DFT results

HSE06 run on K2BaMnV2O8 [No. 164], neutral vanadium vacancy, supercell size: 28 atoms (remark: doubtful: the result may have an error that comes from the set-up or the analysis) finished: largest spin moment on one atom = 2.700 μB